Relaxed structures from a DFT study of an O vacancy near the interface of amorphous SiO2 on β-Ga2O3(010)

They can include metastable forms and reference structures, such as a clean host or a free molecule. Learned potentials proposed many of the starting structures, and made any amorphous part.

A periodic cell (Ga128O351Si80, charge +2), relaxed in HSE06:
559
Lattice="9.5114 11.2917 0 -14.9839 11.2917 0 0 0 24.9266" pbc="T T T"
O 1.197 3.117 0.099
O -1.496 14.402 0.147
O -3.545 5.125 0.335
O -6.216 16.441 0.339
O -2.337 2.733 0.435
O -5.03 14.036 0.442
Ga -5.549 5.159 0.521
Ga -2.504 6.726 0.501
O -4.584 10.527 0.546
O 7.603 10.486 0.521
Ga -8.245 16.387 0.51
Ga -5.197 18.043 0.491
Ga 0.205 4.551 0.567
Ga -2.499 15.842 0.595
O 4.588 7.029 0.75
Ga -10.868 12.243 0.685
Ga 1.377 12.188 0.672
O -7.653 7.068 0.794
O -3.843 8.087 0.798
O -8.248 9.638 0.82
O 4.003 9.604 0.805
O 3.372 12.628 0.819
O -8.858 12.673 0.823
O -9.712 15.46 0.772
O 2.523 15.48 0.771
O -6.584 19.36 0.775
O 1.104 6.109 0.894
O -1.605 17.406 0.909
O -11.665 8.8 0.962
O 0.446 8.809 1.033
Ga -6.66 10.403 0.993
Ga 5.58 10.385 0.995
Ga -14.391 11.228 1.01
Ga -2.163 11.231 1.033
O -12.761 11.977 1.024
O -0.519 11.964 1.021
Ga 2.866 6.426 1.194
Ga 0.15 17.727 1.234
O -1.528 6.804 2.067
O -4.234 18.129 2.066
O -0.726 4.13 2.164
Ga 0.391 7.445 2.228
Ga -9.336 9.565 2.237
Ga 2.914 9.553 2.225
O -2.237 9.813 2.225
O -3.449 15.442 2.182
Ga -2.323 18.772 2.211
O -4.974 21.094 2.193
O 0.011 1.183 2.32
O -5.332 5.928 2.279
O 1.793 10.961 2.348
O -2.728 12.495 2.324
Ga -10.525 15.14 2.29
Ga 1.727 15.139 2.298
O -8.061 17.202 2.257
Ga -2.501 3.408 2.383
Ga -6.59 7.248 2.412
Ga 5.653 7.22 2.364
O 6.336 8.941 2.36
O -5.901 8.965 2.38
O -10.448 10.977 2.368
Ga 4.357 12.842 2.389
Ga -7.886 12.852 2.411
O -11.201 13.433 2.369
O 1.048 13.432 2.365
O -7.135 14.536 2.381
O 5.099 14.529 2.378
Ga -5.223 14.715 2.395
O 3.159 5.151 2.479
O -9.809 7.736 2.526
O 2.427 7.726 2.49
Ga -3.973 9.097 2.511
O -6.616 11.512 2.509
O 5.617 11.495 2.507
Ga -13.092 13.064 2.483
Ga -0.849 13.088 2.453
O 0.443 16.455 2.517
Ga -6.718 20.377 2.485
Ga 0.275 4.309 3.725
Ga -5.007 4.592 3.746
O -3.006 4.829 3.737
Ga -2.376 6.574 3.718
Ga -1.076 9.954 3.731
Ga -2.453 15.621 3.746
Ga -7.74 15.89 3.737
O -5.736 16.134 3.737
Ga -5.094 17.876 3.718
Ga -3.832 21.238 3.72
Ga -1.013 0.894 3.785
O -2.225 2.266 3.823
O 0.864 6.064 3.831
O 0.028 8.508 3.805
O 3.959 9.644 3.839
O -8.273 9.663 3.849
Ga -3.746 12.202 3.792
O -4.955 13.572 3.834
O -1.199 14.289 3.835
O -2.709 19.809 3.79
O 1.53 2.98 3.851
O 4.724 6.941 3.899
O -7.514 6.963 3.944
O -3.631 7.908 3.882
Ga -6.455 10.241 3.948
Ga 5.779 10.222 3.935
O 7.819 10.444 3.871
O -4.414 10.458 3.894
O -12.705 11.697 3.901
O -0.455 11.713 3.889
Ga -10.668 11.978 3.897
Ga 1.568 11.992 3.859
O -8.855 12.62 3.935
O 3.381 12.619 3.912
O -9.562 15.299 3.873
O 2.684 15.303 3.885
O -1.858 17.368 3.862
O -6.374 19.192 3.859
Ga 2.87 6.336 3.978
Ga 0.141 17.644 4.018
O -0.05 1.093 5.348
Ga -2.526 3.442 5.341
O -0.696 4.051 5.271
O -5.217 5.724 5.34
O -1.453 6.729 5.307
Ga 0.364 7.362 5.344
O -2.028 9.731 5.337
Ga -13.199 12.999 5.348
Ga -0.953 13.025 5.322
O 5.026 14.497 5.347
O -3.435 15.36 5.283
O -7.968 17.001 5.333
O -4.196 18.034 5.32
O -4.796 21.01 5.313
O 3.155 5.106 5.419
Ga -6.455 7.071 5.447
Ga 5.776 7.053 5.406
O -9.889 7.646 5.434
O 2.351 7.625 5.411
O 6.341 8.841 5.375
O -5.875 8.856 5.404
Ga -3.87 9.12 5.407
Ga -9.246 9.404 5.372
Ga 2.974 9.394 5.354
O -10.494 10.746 5.408
O 1.733 10.745 5.373
O -2.776 12.399 5.35
Ga -7.838 12.748 5.448
Ga 4.402 12.754 5.419
O -11.216 13.276 5.383
O 1.034 13.294 5.375
O -7.216 14.492 5.357
Ga -5.259 14.746 5.355
Ga -10.577 15.04 5.396
Ga 1.671 15.063 5.414
Ga -2.368 18.662 5.358
Ga -6.633 20.394 5.387
O -6.628 11.37 5.474
O 5.586 11.355 5.456
O 0.432 16.425 5.464
O -2.285 2.191 6.804
O 1.544 2.865 6.838
Ga 0.33 4.228 6.775
Ga -5.008 4.506 6.845
O -3.011 4.728 6.813
Ga -2.463 6.5 6.831
O -4.996 13.5 6.821
O -1.198 14.205 6.798
Ga -2.425 15.564 6.796
Ga -7.748 15.777 6.842
O -5.75 16.021 6.825
O -6.414 19.178 6.847
Ga -1.056 0.847 6.858
O 0.902 5.987 6.879
Ga 2.917 6.262 6.928
O 4.775 6.852 6.934
O -3.628 7.912 6.868
O 0.127 8.476 6.929
O 3.932 9.544 6.927
O -8.269 9.561 6.933
Ga -1.039 9.892 6.892
Ga -6.414 10.125 6.929
Ga 5.794 10.111 6.904
O -4.375 10.402 6.918
O 7.821 10.389 6.89
O -12.689 11.634 6.902
O -0.439 11.675 6.901
Ga -10.708 11.898 6.927
Ga 1.531 11.921 6.864
Ga -3.771 12.159 6.869
O -8.888 12.486 6.936
O 3.345 12.508 6.907
O -1.836 17.305 6.904
Ga -5.201 17.798 6.854
O -2.63 19.766 6.923
Ga -3.808 21.157 6.868
O -7.446 6.87 6.977
O -9.598 15.199 6.953
O 2.66 15.229 6.966
Ga 0.188 17.587 6.981
Ga -0.972 13.031 8.242
Ga -2.508 3.325 8.303
O -0.677 3.931 8.275
Ga -13.205 12.936 8.286
O -7.231 14.358 8.331
O 5.016 14.378 8.322
Ga -5.228 14.62 8.324
O -3.396 15.242 8.314
O -0.028 0.962 8.385
O 3.16 5.064 8.412
O -5.119 5.69 8.382
O -1.478 6.623 8.392
Ga 0.343 7.203 8.397
O -9.899 7.592 8.434
O 2.306 7.581 8.442
O -5.876 8.826 8.432
O 6.301 8.804 8.402
Ga -3.858 9.091 8.376
O 1.71 10.758 8.446
O -6.645 11.322 8.446
O 5.529 11.299 8.423
O -2.73 12.27 8.391
Ga 4.32 12.67 8.447
O 1.007 13.337 8.429
O -7.889 16.947 8.381
O -4.244 17.916 8.431
Ga -2.388 18.522 8.444
Ga -6.662 20.356 8.352
O -4.811 20.905 8.403
Ga -6.396 7.016 8.507
Ga 5.83 6.984 8.46
Ga -9.283 9.348 8.462
Ga 2.912 9.361 8.456
O -1.979 9.619 8.463
O -10.514 10.716 8.487
Ga -7.916 12.641 8.48
O -11.229 13.255 8.472
O 0.42 16.389 8.469
Ga -10.536 15.038 8.57
Ga 1.733 15.118 8.592
O -2.133 2.09 9.822
O 1.44 2.695 9.821
Ga 0.26 4.069 9.809
O -2.903 4.561 9.752
O -3.668 7.83 9.8
Ga 1.448 12.097 9.844
O -1.291 14.038 9.803
Ga -2.443 15.466 9.846
O -5.664 15.843 9.76
O -6.489 19.062 9.777
Ga -4.861 4.375 9.866
O 0.897 5.792 9.873
Ga 2.933 6.266 9.891
Ga -2.518 6.387 9.896
O 4.781 6.873 9.949
Ga -6.434 10.118 9.881
Ga 5.724 10.098 9.852
O 7.786 10.325 9.883
O -4.356 10.351 9.937
Ga 8.515 11.994 9.934
O -4.854 13.388 9.851
Ga -7.621 15.619 9.863
O -1.826 17.178 9.936
Ga -5.286 17.661 9.938
O -7.438 6.89 9.995
O -8.296 9.601 9.988
O 3.834 9.584 10.028
Ga -1.022 9.692 10.039
O -12.72 11.431 9.982
O -0.393 11.444 10.048
Ga -10.783 11.939 9.97
Ga -3.673 12.042 9.963
O -8.963 12.474 9.996
O 3.273 12.505 9.965
O -9.47 15.388 10.047
Ga 0.172 17.591 9.976
O -2.816 19.486 10.045
Ga -3.84 20.958 9.965
O 2.809 15.421 10.064
O -0.137 8.097 10.175
O -7.119 14.367 11.219
O 5.129 14.383 11.21
Ga -2.522 3.172 11.289
O 3.465 5.014 11.26
O 2.356 7.444 11.328
O -9.854 7.551 11.332
Ga -4.063 8.798 11.331
Ga -13.227 12.85 11.273
Ga -0.934 12.934 11.257
Ga -5.247 14.498 11.305
O 0.784 16.362 11.34
Ga -9.7 17.015 11.309
Ga -6.908 20.035 11.292
O -0.64 3.809 11.42
O -4.967 5.728 11.389
Ga -6.907 5.765 11.366
Ga 0.616 6.881 11.443
O 5.382 11.404 11.44
O -11.392 13.106 11.415
O 0.905 13.169 11.391
O -3.359 15.097 11.433
O -7.799 16.955 11.442
O -5.114 20.838 11.412
O 6.242 9.136 11.487
O -5.908 9.16 11.525
O -2.207 9.578 11.531
O -6.803 11.405 11.488
Ga -7.983 12.821 11.532
Ga 4.236 12.854 11.517
O 0.039 0.782 11.608
Ga 2.98 9.114 11.643
Ga -9.176 9.205 11.589
O -2.61 12.105 11.628
O -2.346 6.174 11.698
Ga -2.13 18.436 11.658
O -10.648 10.357 11.813
O -5.21 17.369 11.758
O 1.358 9.963 12.022
Ga -11.532 14.768 12.111
Ga 0.743 14.812 12.179
O 1.649 3.158 12.527
Si -3.789 6.26 12.474
Si 5.502 10.175 12.534
O -1.063 14.449 12.536
Si -6.641 17.517 12.526
Si -5.022 22.02 12.516
Si -6.673 10.17 12.585
Si -2.195 10.809 12.595
O -2.797 19.767 12.724
Si 0.295 4.093 12.771
O 0.532 5.677 12.799
O -4.057 7.789 12.837
Si -2.414 15.408 12.78
O -2.132 16.957 12.773
O -6.91 19.06 12.826
O -2.413 2.311 12.888
O -12.987 11.036 12.878
O -9.085 12.819 12.941
O -5.183 13.68 12.932
O 4.918 6.346 13.016
O -8.082 9.561 12.98
O 4.101 9.577 12.972
Si -11.719 9.925 12.982
O 3.178 12.834 12.952
O -7.112 6.259 13.127
O -0.683 11.16 13.09
Si 0.544 10.073 13.39
O -10.31 15.092 13.619
O -3.22 10.492 13.747
O 1.893 15.042 13.71
O -5.988 21.706 13.735
O -3.692 5.323 13.779
O -5.819 10.669 13.834
O 6.389 10.678 13.758
O -6.627 16.672 13.92
O -0.251 8.731 14.007
O -0.365 3.436 14.078
Si -9.244 13.835 14.122
O -3.085 14.742 14.087
Si 4.507 5.421 14.211
Si 3.041 13.842 14.157
Si -1.721 2.557 14.301
Si -4.447 13.891 14.329
Si 1.842 16.682 14.318
O -11.194 9.987 14.508
O -7.869 14.496 14.55
O 4.393 14.59 14.502
Si 7.715 10.884 14.63
Si -4.482 10.905 14.691
O 2.986 5.391 14.793
O 1.457 10.126 14.761
O 0.291 16.823 14.779
Si -3.93 4.28 14.975
O 8.025 12.406 15.027
Si -6.724 15.511 15.029
O -4.234 12.453 15.06
O -2.628 3.416 15.307
O -5.353 14.776 15.341
Si 0.67 8.8 15.398
O 2.434 13.094 15.418
O -9.973 13.181 15.374
O -9.425 16.965 15.404
O 1.387 7.364 15.539
O -6.707 5.429 15.581
O -1.425 18.78 15.566
Si -10.991 9.1 15.841
O 7.469 9.949 15.92
O -4.566 9.935 15.959
Si -0.389 17.612 16.039
Si 2.207 6.079 16.05
O -4.297 4.988 16.366
O -5.194 7.403 16.424
O -7.527 18.651 16.416
O -7.063 9.241 16.55
O -9.59 9.55 16.503
O -7.236 16.088 16.484
Si -8.3 17.26 16.489
Si -5.602 5.877 16.669
O -8.644 7.102 16.71
O 5.226 8.453 16.784
Si 6.833 8.804 16.818
Si -5.506 8.929 16.8
O 0.095 9.216 16.836
O -12.119 9.444 16.949
Si 1.966 13.263 16.935
Si -10.369 13.404 16.901
O 1.382 5.071 17.023
O 3.405 6.635 16.958
O 0.442 12.747 16.991
O -11.859 12.827 17.035
Si -8.424 8.649 17.149
O -1.087 16.553 17.071
O -10.337 15.014 17.265
O 2.043 14.812 17.393
Si 4.514 7.391 17.753
O 2.894 12.403 17.942
O -9.343 12.688 17.911
O -9.282 17.305 17.965
O -6.106 5.564 18.176
O 0.854 1.837 18.346
O -1.815 13.002 18.3
O -1.667 2.161 18.445
O -5.284 9.077 18.374
O 7.017 9.066 18.373
Si 0.149 9.501 18.439
O -3.48 10.951 18.405
O 8.794 10.957 18.447
Si -0.283 12.559 18.419
O -4.332 13.463 18.407
Si -12.602 12.662 18.459
O -6.916 13.376 18.545
Si 0.948 5.265 18.607
Si -12.235 9.642 18.551
O 5.3 13.152 18.553
Si -9.856 15.754 18.616
Si -1.578 16.715 18.63
O -0.646 5.226 18.72
Si 2.598 15.568 18.727
O -8.5 8.623 18.768
O -0.204 11.011 18.825
O -3.189 16.691 18.765
Si -0.484 1.196 18.947
O -12.621 11.15 18.938
Si -3.18 12.456 18.912
O 1.528 6.709 18.99
O -1.024 18.173 18.993
O -3.897 19.956 19.032
O 3.94 7.907 19.134
O -0.957 8.544 19.092
O 1.634 9.225 19.051
Si -8.412 13.241 19.115
Si 3.814 12.945 19.164
Si -2.979 2.611 19.271
Si -4.372 9.958 19.334
Si -5.599 13.977 19.256
O -2.964 4.218 19.399
O -10.886 9.382 19.387
Si 7.887 9.969 19.371
O -8.796 14.835 19.373
O -5.502 15.577 19.383
O 0.455 13.506 19.493
O -11.772 13.609 19.477
Si 2.363 7.907 19.632
Si -9.827 8.183 19.594
O 3.419 14.466 19.581
O 1.52 4.242 19.734
O 3.984 4.843 19.659
O -1.076 15.61 19.71
O 1.409 16.005 19.714
Si -1.78 5.207 19.877
Si -4.337 16.574 19.897
O -2.434 6.65 20.065
O -5.093 17.962 20.148
Si -2.037 8.192 20.228
O -3.401 9.003 20.156
Si 2.943 3.703 20.274
Si 0.299 14.938 20.252
Si -4.813 19.529 20.27
O -6.232 20.258 20.251
O -5.278 10.794 20.374
O 6.927 10.801 20.354
O 3.694 11.93 20.401
O -8.589 12.298 20.396
O -3.235 12.375 20.545
O -0.549 1.089 20.575
O -5.6 13.381 20.757
O 6.573 13.357 20.794
O -9.523 7.866 21.125
O 2.388 7.728 21.212
Si -4.725 12.092 21.201
Si 7.469 12.083 21.22
O -1.046 4.829 21.283
O -3.651 16.157 21.313
O -1.408 8.55 21.663
O -4.13 19.943 21.666
Si 2.994 11.595 21.829
Si -9.239 11.783 21.805
O 1.486 12.153 21.828
O -10.769 12.27 21.831
O 0.491 14.622 21.823
O -11.789 14.713 21.833
O -9.011 10.202 22.042
O 3.162 10.012 22.106
Si -9.358 8.683 22.5
Si 2.796 8.513 22.566
O -4.848 11.85 22.742
O -0.304 2.847 22.833
Si -1.176 4.203 22.752
O 7.364 11.796 22.752
Si -11.579 13.328 22.774
Si 0.707 13.255 22.755
Si -3.835 15.51 22.765
O -2.756 3.841 22.946
O -13.099 12.765 22.946
O -2.953 14.164 22.854
O -5.422 15.141 22.938
O 3.806 12.399 22.963
O -8.445 12.56 22.97
O -0.814 12.716 22.992
O 4.086 7.695 23.175
O -8.143 7.869 23.245
Si -1.879 8.692 23.185
Si -4.586 20.036 23.2
O -10.704 8.537 23.38
O -3.418 9.292 23.363
O -6.141 20.589 23.371
O 1.54 8.375 23.563
Si 0.733 2.114 23.841
O -1.927 7.254 23.853
O -0.856 9.686 23.936
Si -1.947 13.402 23.871
O -4.59 18.589 23.854
O -5.891 6.323 24.044
O -8.619 17.522 24.013
O -3.584 21.039 23.971
O -0.849 5.011 24.106
O -3.56 16.307 24.141
Si 5.296 7.401 24.186
Si -6.957 7.496 24.238
O -10.945 13.545 24.203
O 1.371 13.472 24.178
O 6.235 8.77 24.253
O -6.009 8.859 24.337
O 4.733 14.406 24.35
Si -3.285 3.72 24.44
Si 4.265 12.834 24.403
Si -7.947 12.892 24.423
O -7.455 14.465 24.389
Si -5.942 15.046 24.44
O -0.158 0.884 24.52
Si 0.684 9.423 24.511
Si -11.515 9.489 24.457
O -10.689 10.834 24.466
O 1.533 10.752 24.477
O -2.871 12.19 24.53
Ga 7.456 12.241 24.471
Ga -4.762 12.262 24.469
Si -4.422 9.127 24.59
Si -7.184 20.384 24.559
O 5.6 11.943 24.779
O -6.63 11.962 24.764
